DFT results

## TiCuAl₄ (space group I4/mmm)
optB86b-vdW+SOC results
density of states within about 0.4 eV of the Fermi energy: 0.811 states/eV per atom

## LaIr₃Pt₂ (space group P6/mmm), point defect Va_La⁰, 36 atoms/cell
rev-vdW-DF2 results
density of states within about 0.4 eV of the Fermi energy: 0.950 states/eV per atom

## Ir₅Rh₃ (space group P4/mmm)
DFT-PBEsol results
density of states within about 0.4 eV of the Fermi energy: 1.078 states/eV per atom
shear modulus (VRH average): 215.0 GPa
isotropic Young's modulus in the Voigt–Reuss–Hill (VRH) scheme: 536.5 GPa
elastic constant C11: 669.8 GPa
elastic constant C12: 156.8 GPa
elastic constant C13: 240.6 GPa

## Hf₂CSb (space group R3̄m)
MS1 results
density of states within about 0.4 eV of the Fermi energy: 0.552 states/eV per atom